Calculated properties

Ba-doped polar orthorhombic ZrO₂ (Pca2₁) with Ba on 3.12% of cation sites and charge-compensating vacancies on 1.56% of O sites, (001) film at +1% biaxial strain, one quasi-random Zr31BaO63 cell
functional: r²SCAN+rVV10
average Bader charge per Ba atom: 1.54 e
average Bader charge per Zr atom: 2.69 e
average Bader charge per O atom: -1.35 e

Ba-doped polar orthorhombic HfO₂ (Pca2₁) with Ba on 3.12% of cation sites and charge-compensating vacancies on 1.56% of O sites, (001) film at -1% biaxial strain, one quasi-random Hf31BaO63 cell
functional: r²SCAN+rVV10
average Bader charge per Ba atom: 1.52 e
average Bader charge per Hf atom: 2.72 e
average Bader charge per O atom: -1.36 e